[LAK] lithium vanadium osmium oxide (Li2VOsO6) (R3), in the Li2NbOsO6 lattice: density of states within about 0.2 eV of the Fermi level = 0.541 states/eV per atom
[DFT-PBEsol] hafnium niobium molybdenum silicide (HfNb2MoSi4) (Pmmm), pressure: 10 GPa: density of states within about 0.2 eV of the Fermi level = 0.525 states/eV per atom
[DFT (LDA)] strontium calcium vanadium oxide (SrCaVO4) (I4mm), +1.5% [110]/[001] shear strain: density of states within about 0.2 eV of the Fermi level = 0.329 states/eV per atom, spin polarisation near the Fermi level = 70.01 %, largest spin moment on one atom = 0.531 μB, energy relative to the unstrained cell = 0.626 meV/atom, shear stress = 1.131 GPa
[DFT (LDA)] MnFeCo (P3m1): density of states within about 0.2 eV of the Fermi level = 1.382 states/eV per atom, mean Fermi velocity = 2.943 10⁵ m/s
[DFT-PBEsol] SnAlAsSe (P4/mmm): density of states within about 0.2 eV of the Fermi level = 0.260 states/eV per atom, mean Fermi velocity = 9.323 10⁵ m/s
[DFT-PBE] TaNBr (Cmmm), pressure: 16 GPa: density of states within about 0.2 eV of the Fermi level = 0.358 states/eV per atom
[DFT-PBEsol] MnPtNi6 intermetallic (P4/mmm), in the MnFeNi6 lattice: density of states within about 0.2 eV of the Fermi level = 1.589 states/eV per atom, spin polarisation near the Fermi level = -19.10 %, largest spin moment on one atom = 2.874 μB
[DFT (LDA)] GeSn2C3 (P3m1), at 4 GPa: density of states within about 0.2 eV of the Fermi level = 0.252 states/eV per atom
[WC] tantalum tungsten carbide (TaWC2) (C2/m): density of states within about 0.2 eV of the Fermi level = 0.345 states/eV per atom
[revPBE] WTa intermetallic (P21/m): density of states within about 0.2 eV of the Fermi level = 0.751 states/eV per atom, mean Fermi velocity = 5.568 10⁵ m/s
[DFT-PBEsol] Co2PdFe intermetallic (P21/m), -2.25% biaxial strain parallel to (001), zero out-of-plane strain: density of states within about 0.2 eV of the Fermi level = 1.046 states/eV per atom, spin polarisation near the Fermi level = -63.92 %, largest spin moment on one atom = 2.498 μB, mean in-plane stress, positive in tension = -11.40 GPa
[DFT-r2SCAN] cobalt zirconium silicide (Co2ZrSi2) (I4/mmm), -3% (110) biaxial strain: density of states within about 0.2 eV of the Fermi level = 0.467 states/eV per atom, energy relative to the unstrained cell = 34.85 meV/atom, mean in-plane stress, positive in tension = -14.57 GPa